Calculated properties

CuAgAl2Se4 (I-4), +2% biaxial strain in the (001) plane / DFT-PBEsol / strain normal to the (001) plane: -2.739 %
scheelite lanthanum orthoniobate, -1.5% biaxial strain in the (001) plane / DFT-PBEsol / strain normal to the (001) plane: 1.418 %
SnGeO₄ (No. 109), +1.5% biaxial strain in the (001) plane / DFT-PBEsol / strain normal to the (001) plane: -0.892 %
Ba2SrTi3O9 (P4mm), -0.8% biaxial strain in the (001) plane / DFT-PBE / strain normal to the (001) plane: 1.422 %
H₄Pb₂CuO₄Cl₂ (No. 99), -1% biaxial strain in the (001) plane / DFT-PBEsol / strain normal to the (001) plane: 0.801 %
AlGa₂PAs₂ (No. 119), +2% biaxial strain in the (001) plane / DFT-PBE / strain normal to the (001) plane: -1.762 %
Re₂GaCsO₆ (No. 123), -3% biaxial strain in the (001) plane / DFT-PBEsol / strain normal to the (001) plane: 1.158 %
CoMnAs (No. 129), +1% biaxial strain in the (001) plane / DFT-PBEsol / strain normal to the (001) plane: -0.573 %
MgCl₂ (anhydrous magnesium chloride) (No. 136), +1% biaxial strain in the (001) plane / DFT-PBE / strain normal to the (001) plane: -0.720 %
TiNbSr₂O₆ (No. 123), +1.5% biaxial strain in the (001) plane / DFT-PBEsol / strain normal to the (001) plane: -0.736 %
NbO₂ (niobium(IV) oxide) (No. 141), -1.5% biaxial strain in the (001) plane / DFT-PBEsol / strain normal to the (001) plane: 0.489 %
GaN5O14 (I-4), +3% biaxial strain in the (001) plane / r2SCAN+D3(BJ) / strain normal to the (001) plane: -2.376 %